| formula | symmetry | case | theory | remark | trap level E<sub>t</sub> − E<sub>v</sub> (2-/2+) [eV] | trap depth E<sub>c</sub> − E<sub>t</sub> (2-/2+) [eV] |
|---|---|---|---|---|---|---|
| GeSb<sub>2</sub>Te<sub>4</sub> | No. 160 | germanium self-interstitial (Ge<sub>i</sub>) | r2SCAN+rVV10 with HSE06 band edges | further charges may be stable | 0.30 | 0.10 |